Sn4Ge6SiC (space group Cm, #8); PET-MAD-S 1.6 (machine-learned potential); volume 24.0 Å^3/atom
K4Ta3NbO12 (space group R-3m, #166), Sr_{K} (site 1 of 2), 1 in 8; r²SCAN+rVV10+SOC; substitutional energy -2.21 eV
LaCuO3 (space group Ama2); r²SCAN+rVV10; computed direct gap Eg,dir 1.391 eV
BaMg2Ag4Zn (space group R-3m), neutral Mg-on-Ba antisite, 32-atom cell, from the pure elements; PET-OMAD-S (machine-learned potential); E_form 1.20 eV
Hf4Ta4Ga3Si (space group P2, #3); PET-OMat-S (machine-learned potential); bulk modulus K 150 GPa
CdSnO3 (space group Pnma), (001) surface, 11.0 Å film; HSE06 hybrid DFT; avg. NN distance rNN 2.083 Å; slab thickness between the outermost nuclei 9.967 Å; minimum distance between any two atoms 1.968 Å
Ti2RuZn (space group P4/mmm), neutral Ti-on-Ru antisite, 32-atom cell; GGA-PBEsol; electronic density of states near the Fermi level (within about 0.4 eV) 0.723 states/eV per atom
(010) Ti2N2S surface (space group Cmc21, #36), 8.9 Å film; HSE06 hybrid DFT; ionization potential 6.45 eV
coesite (SiO2) (space group C2/c, #15), Zn_{Si} (site 1 of 2), 1 in 8; optPBE-vdW; substitutional energy 8.60 eV
Ga4Al3Sb7 (space group P1, #1), neutral Al_{Ga} (site 2 of 2), 28-atom cell, from the pure elements; optB88-vdW; E_form -0.30 eV
NbSn3S8 (space group P2/m), sheet, 1 layer; rVV10; E_vac − EF 5.88 eV
Heusler LiNi2Ge (space group Fm-3m), Pt substituting for Ni, 1 in 16; HSE06 hybrid DFT; substitutional energy -0.61 eV
Ir5InGa4 (space group P4/mmm), (110) surface, 6.3 Å film; HSE06 hybrid DFT; computed band gap 0.00 eV
(110) Ba5AuAg4 surface (space group P4/mmm, #123), 11.3 Å film; GGA-PBEsol; specific surface energy 0.48 J/m^2
ZrNi2Al5 (space group I4/mmm), (100) surface, 8.0 Å film; r2SCAN meta-GGA; specific surface energy 1.91 J/m^2
TaMn2Co3 (space group Cmmm), (010) surface, 12.3 Å film; GGA-PBEsol; electronic density of states near the Fermi level (within about 0.2 eV) 0.696 states/eV per atom; spin polarisation in the vicinity of the Fermi level 15.48 %; largest local spin magnetic moment μ_spin 3.476 Bohr magnetons
Au3Ag2In4 (space group P3m1, #156), neutral In_{Ag} (10-fold site), 36-atom cell; GGA-PBEsol; electronic density of states near the Fermi level (within about 0.4 eV) 0.339 states/eV per atom
rutile MoO2 (space group P42/mnm), (110) surface, 10.4 Å film; SCAN+rVV10; electronic density of states near the Fermi level (within about 0.2 eV) 0.386 states/eV per atom
(101) ZnAl2Se4 surface (space group I-42m, #121), 14.6 Å film; sX-LDA; conduction band minimum below the vacuum level 4.12 eV
(10-10) Mg3Y3PtSi2 surface (space group P-62m, #189), 18.6 Å film; HISS+SOC; E_vac − EF 2.89 eV
(100) SrMgSi surface (space group Pnma, #62), 11.6 Å film; TASK; computed direct gap Eg,dir 0.590 eV
CsPbTlCl6 (space group P312); r2SCAN meta-GGA; lattice parameter along the a axis 7.253 Å; lattice parameter c 7.488 Å; ρ 3.685 g/cm3; avg. NN distance rNN 2.746 Å; minimum distance between any two atoms 2.617 Å
CrAl3 (space group P63/mmc), (0001) surface, 6.8 Å film; r2SCAN meta-GGA (remark: doubtful); orbital moment m_orb of the most strongly magnetic element -0.004 Bohr magnetons
CrIn2Se2S2 (space group Imma, #74); HSE06 hybrid DFT; net magnetization 0.51 Bohr magnetons per atom